Simulation summary

| Compound | Case | Theory | Remark | Initial-state In 1s binding-energy shift (relative to its element's mean in the defect-free film) [eV] | Initial-state In 1s binding-energy shift (relative to the same atom without the defect) [eV] |
|---|---|---|---|---|---|
| amorphous In₂O₃ (a-In₂O₃) | In atom (bonded to 6 O; 3.12 Å from the defect) at interstitial H (charge -1; as H on metal; nearest metals In at 1.9 Å, In at 2.7 Å, In at 2.9 Å, In at 3.1 Å and In at 3.2 Å) | r²SCAN | not checked against measurements; a learned potential made the glass; usually not the lowest form at this charge; without the cell's charged background, about 0.2 eV higher per unit of positive charge; with the core hole its sign may differ | 0.15 | 0.03 |
| amorphous indium-zinc oxide (5:1 In:Zn) | In atom (bonded to 5 O; to 6 O without the defect; 2.50 Å from the defect) at interstitial H (charge -1; as a hydroxyl; nearest metals In at 2.5 Å, In at 2.5 Å, In at 2.6 Å, In at 2.9 Å and In at 2.9 Å) | r²SCAN | not checked against measurements; a learned potential made the glass; the structure isn't a minimum in HSE06; it may ionize in a larger cell; metals trap two of the electrons, and in HSE06 such forms are almost never as stable as charge +1; includes a lasting rearrangement of the glass; without the cell's charged background, about 0.2 eV higher per unit of positive charge; with the core hole its sign may differ | -0.15 | -0.02 |